Q: What does PBEsol give for monoclinic Be2Mg5ZnS8 [C2, monoclinic] (remark: doubtful: it relaxed to a cell whose proportions differ from the given one's by over 8%)?
A: The volume is 19.7 Å³ per atom.